the gas-phase formation of Zr(NH2NH)F3 and HF from ZrF4 and N2H4 by protonolysis was studied in CCSD(T)//ωB97X-D3(BJ) (remark: the same calculation in ωB97M-V missed its lab check on transition metals' reaction enthalpies), where its heat of reaction ΔH at 298 K equals 51.0 kJ mol⁻¹.

Within ωB97M-V//PBE0-D3(BJ), the gas-phase reaction GaMe2(OtBu) → GaMe2(OH) + Me2C=CH2 (remark: not checked against measurements) is found to have a heat of reaction at 298 K (ΔH, negative if exothermic) of 57.6 kJ mol⁻¹, a ΔG (298 K, 1 bar) of 3 kJ mol⁻¹, a ΔG (500 K, 1 bar) of -36 kJ mol⁻¹ and a ΔG (700 K, 1 bar) of -74 kJ mol⁻¹.

the gas-phase reaction MoOF4 + Si(NH2)(OSiH3)3 → MoO(NH2)F3 + SiF(OSiH3)3 (second reactant: a molecular model of an amino group on oxide; surface modeled: silicon oxynitride) was studied in PBE0-D3(BJ)//ωB97X-D3(BJ) (remark: not checked against measurements), where its heat of reaction ΔH at 298 K equals -34.0 kJ mol⁻¹.

Within r2SCAN-D4//PBE0-D3(BJ), the gas-phase reaction ZnH(NEt2) → ZnH(NHEt) + C2H4 (remark: not checked against measurements) is found to have a heat of reaction at 298 K (ΔH, negative if exothermic) of 89.3 kJ mol⁻¹.

the gas-phase reaction Zr(CH3O)(MeCp)2(CH3) → Zr(MeCp)2(CH3) + CH3O was studied in ωB97M-V//PBE0-D3(BJ) (remark: not checked against measurements), where its ΔH_rxn at 298 K equals 421.3 kJ mol⁻¹.

the gas-phase reaction Si(NHtBu)(NMe2)3 → Si(NH2)(NMe2)3 + Me2C=CH2 was studied in ωB97M(2)//PBE0-D3(BJ) (remark: not checked against measurements), where its heat of reaction at 298 K (ΔH, negative if exothermic) equals 64.7 kJ mol⁻¹.

Within r2SCAN-D4//ωB97X-D3(BJ), the gas-phase protolysis SiH3N(CH3)2 + CH3OH → SiH2(N(CH3)2)(OCH3) + H2 is found to have a heat of reaction ΔH at 298 K of -108.2 kJ mol⁻¹.

Within r2SCAN-D4//ωB97X-D3(BJ), the gas-phase ligand exchange MoO2Cl2 + SiH(CH3)3 → MoH(O)2Cl + SiCl(CH3)3 (remark: not checked against measurements) is found to have a heat of reaction ΔH at 298 K of 23.8 kJ mol⁻¹.

the gas-phase reaction NbF5 + NH3 → NbF4(NH2) + HF was studied in r2SCAN-D4//PBE0-D3(BJ) (remark: not checked against measurements), where its heat of reaction at 298 K (ΔH, negative if exothermic) equals 63.0 kJ mol⁻¹.

Within ωB97M-V//PBE0-D3(BJ), the gas-phase reaction Sn(NEtMe)2 → Sn(NHMe)(NEtMe) + C2H4 (remark: not checked against measurements) is found to have a heat of reaction at 298 K (ΔH, negative if exothermic) of 70.2 kJ mol⁻¹, a ΔG (298 K, 1 bar) of 17 kJ mol⁻¹, a ΔG (500 K, 1 bar) of -20 kJ mol⁻¹ and a ΔG (700 K, 1 bar) of -57 kJ mol⁻¹.

Within CCSD(T)//ωB97X-D3(BJ), the gas-phase formation of GeCl3I and HCl from GeCl4 and HI by protonolysis is found to have a heat of reaction ΔH at 298 K of -9.4 kJ mol⁻¹.

the gas-phase reaction C6H5NH2 + SiH(NH2)3 → H2 + Si(NH2)3(NHC6H5) (second reactant: a molecular model of a hydride on nitride; surface modeled: silicon nitride) was studied in PW6B95-D3(BJ)//ωB97X-D3(BJ) (remark: not checked against measurements), where its heat of reaction ΔH at 298 K equals -65.7 kJ mol⁻¹.

Within r2SCAN-D4//PBE0-D3(BJ), the gas-phase reaction cyclo[CH(CH3)CH2CH2CH2CH2] → cyclo[CH(CH3)CH2CH2CHCH] + H2 (remark: not checked against measurements) is found to have a ΔH_rxn at 298 K of 116.5 kJ mol⁻¹.

Within CCSD(T)//PBE0-D3(BJ), the gas-phase reaction Ru(EtCp)Et(CO)2 + NH3 → RuEt(NH2)(CO)2 + EtCpH (remark: not checked against measurements) is found to have a heat of reaction at 298 K (ΔH, negative if exothermic) of 214.9 kJ mol⁻¹.

Within r2SCAN-D4//ωB97X-D3(BJ), the gas-phase reaction Al(CH3CH(CH3)O)(CH3)2 + Si(OOH)(OSiH3)3 → Al(OOSi(OSiH3)3)(CH3CH(CH3)O)(CH3) + CH4 (second reactant: a molecular model of a hydroperoxide; surface modeled: silica) (remark: not checked against measurements; the new group bends back onto the metal, which a surface may not allow) is found to have a heat of reaction ΔH at 298 K of -195.9 kJ mol⁻¹.

Within ωB97M-V//PBE0-D3(BJ), the gas-phase reaction MoO2Cl → MoOCl + O (remark: not checked against measurements) is found to have a ΔH_rxn at 298 K of 589.4 kJ mol⁻¹.

the gas-phase reaction Si(CH3)3(N(C(CH3)(NCH3))(CH3)) → Si(CH3)3(N(C(CH3)(N))(CH3)) + CH3 was studied in ωB97M(2)//PBE0-D3(BJ), where its ΔH_rxn at 298 K equals 326.4 kJ mol⁻¹.

the gas-phase abstraction TaH3Cp2 + H → TaH2Cp2 + H2 was studied in ωB97M-V//ωB97X-D3(BJ) (remark: this method missed its lab check on transition metals' reaction enthalpies; strong spin-orbit coupling is left out), where its heat of reaction ΔH at 298 K equals -172.1 kJ mol⁻¹, its Gibbs free energy of reaction at 100 °C and 1 bar equals -180.9 kJ mol⁻¹, its Gibbs free energy of reaction at 200 °C and 1 bar equals -183.2 kJ mol⁻¹, its Gibbs free energy of reaction at 300 °C and 1 bar equals -185.5 kJ mol⁻¹ and its Gibbs free energy of reaction at 400 °C and 1 bar equals -187.8 kJ mol⁻¹.

the gas-phase reaction Zn(nBu)Cl → ZnHCl + C4H8 (C4H8: 1-butene) was studied in PBE0-D3(BJ) (remark: not checked against measurements), where its heat of reaction at 298 K (ΔH, negative if exothermic) equals 112.0 kJ mol⁻¹ and its reaction entropy at 298 K and 1 bar equals 144 J/(mol K).

the abstraction reaction BCl3 + H → BCl2 + HCl in the gas phase was studied in ωB97M-V//ωB97X-D3(BJ), where its heat of reaction ΔH at 298 K equals 73.7 kJ mol⁻¹, its Gibbs free energy of reaction at 100 °C and 1 bar equals 54.0 kJ mol⁻¹, its Gibbs free energy of reaction at 200 °C and 1 bar equals 49.0 kJ mol⁻¹, its Gibbs free energy of reaction at 300 °C and 1 bar equals 44.3 kJ mol⁻¹ and its Gibbs free energy of reaction at 400 °C and 1 bar equals 39.8 kJ mol⁻¹.

Within PBE0-D3(BJ)//ωB97X-D3(BJ), the gas-phase reaction SiCl(CH3)3 + Si(NH2)3 → Si(CH3)3 + SiCl(NH2)3 (second reactant: a molecular model of a K centre, which is a threefold Si with an unpaired electron; surface modeled: silicon nitride) (remark: not checked against measurements) is found to have a heat of reaction ΔH at 298 K of -5.8 kJ mol⁻¹.

the gas-phase reaction Al(CH3CH(CH2)CH3)2I → Al(CH3CH(CH2)CH3)2 + I was studied in RPBE//PBE0-D3(BJ) (remark: not checked against measurements), where its ΔH_rxn at 298 K equals 327.4 kJ mol⁻¹.

Within PW6B95-D3(BJ)//ωB97X-D3(BJ), the oxidative addition [Rh(Me-amd)(CO)] + SiH4 → [RhH(Me-amd)(SiH3)(CO)] in the gas phase (Me-amd: N,N'-dimethylacetamidinate) (remark: the same calculation in ωB97M-V missed its lab check on transition metals' reaction enthalpies; the bond is only partly broken in the product) is found to have a heat of reaction ΔH at 298 K of -150.9 kJ mol⁻¹.

the gas-phase oxidative addition Rh(acac)(cod) + HCl → RhH(acac)(cod)Cl (acac: acetylacetonate, cod: 1,5-cyclooctadiene) was studied in ωB97M-V//ωB97X-D3(BJ) (remark: this method missed its lab check on transition metals' reaction enthalpies; a species has a lower, rearranged form), where its heat of reaction ΔH at 298 K equals 1.0 kJ mol⁻¹, its Gibbs free energy of reaction at 100 °C and 1 bar equals 56.8 kJ mol⁻¹, its Gibbs free energy of reaction at 200 °C and 1 bar equals 72.0 kJ mol⁻¹, its Gibbs free energy of reaction at 300 °C and 1 bar equals 87.1 kJ mol⁻¹ and its Gibbs free energy of reaction at 400 °C and 1 bar equals 102.1 kJ mol⁻¹.

Within r2SCAN-D4//ωB97X-D3(BJ), the ligand redistribution RhH(CO)4(g) + SiH2Cl2(g) → RhCl(CO)4(g) + SiH3Cl(g) (remark: not checked against measurements) is found to have a heat of reaction ΔH at 298 K of 95.9 kJ mol⁻¹.

the gas-phase reaction Al(MeCp)(CH3)2 → Al(MeCp) + C2H6 was studied in optB88-vdW//PBE0-D3(BJ) (remark: not checked against measurements), where its ΔH_rxn at 298 K equals 44.6 kJ mol⁻¹.

Within CCSD(T)//ωB97X-D3(BJ), the homogeneous gas reaction InF3 + SiCl3 → InF2 + SiCl3F (abstraction route) is found to have a heat of reaction ΔH at 298 K of -216.2 kJ mol⁻¹.

the gas-phase reaction Si(CH3)3(N(CH3)2) + Si(O)(OSiH3)3 → Si(CH3)3(N(CH2)(CH3)) + Si(OH)(OSiH3)3 (second reactant: a molecular model of a non-bridging oxygen, which is an Si-O radical; surface modeled: silica) was studied in PBE0-D3(BJ)//ωB97X-D3(BJ) (remark: not checked against measurements), where its heat of reaction ΔH at 298 K equals -129.4 kJ mol⁻¹.

the gas-phase formation of Ga(CH3O)F2 and HF from GaF3 and CH3OH by protonolysis was studied in r2SCAN-D4//ωB97X-D3(BJ), where its heat of reaction ΔH at 298 K equals 19.3 kJ mol⁻¹.

the gas-phase reaction Al(EtCp)(CH3)2 → Al(EtCp)(CH3) + CH3 was studied in ωB97M-V//PBE0-D3(BJ) (remark: not checked against measurements), where its ΔH_rxn at 298 K equals 334.2 kJ mol⁻¹.

the gas-phase reaction SbF3 + NH3 → SbF2(NH2) + HF was studied in ωB97M-V//PBE0-D3(BJ) (remark: not checked against measurements), where its heat of reaction at 298 K (ΔH, negative if exothermic) equals 59.7 kJ mol⁻¹, its ΔG (298 K, 1 bar) equals 56 kJ mol⁻¹, its ΔG (500 K, 1 bar) equals 54 kJ mol⁻¹ and its ΔG (700 K, 1 bar) equals 50 kJ mol⁻¹.

the gas-phase reaction Hf(CH3O)3Cp + C6H5OH → Hf(OC6H5)(CH3O)3 + CpH (second reactant: a molecular model of a phenolic hydroxyl; surface modeled: an oxidised carbon mask, or a resist) was studied in PW6B95-D3(BJ)//ωB97X-D3(BJ) (remark: not checked against measurements), where its heat of reaction ΔH at 298 K equals 6.0 kJ mol⁻¹.